[PBEsol] BaSr3Sb4H4 (P1) (remark: doubtful: the cell and its end members may not have kept one structure): mixing energy relative to BaSbH and SrSbH in the P1 structure = 5.192 meV/atom